Calculated properties

a vacant O site near the interface of SiO₂ on 4H-SiC (0001) and (000-1) (3.1 Å into the amorphous SiO2 from interface 1, the Si face, (0001), of 4H-SiC against SiO2, total charge 0, reaction: Si-Si + HF → Si-F + H-Si) was studied in HSE06 (remark: one path at one site in one model; not checked against measurements), where its formation energy of the initial state from the neutral site and gas-phase HF equals 0.46 eV, its apparent reaction barrier measured from the isolated neutral site and gaseous HF equals 1.11 eV and its E_FS − E(site⁰) − E(HF, gas) equals -1.32 eV.
non-defect Si-O bond near the interface of a-SiO₂ covered by a-Al₂O₃ (0.4 Å into the amorphous Al2O3 from interface 1, total charge 0, reaction: Si-O + HF → Si-F + H-O) was studied in r2SCAN+rVV10 (remark: one path at one site in one model; an end point may not be fully relaxed; not checked against measurements), where its formation energy of the initial state from the neutral site and gas-phase HF equals -0.62 eV, its apparent reaction barrier measured from the isolated neutral site and gaseous HF equals 1.33 eV and its E_FS − E(site⁰) − E(HF, gas) equals 0.56 eV.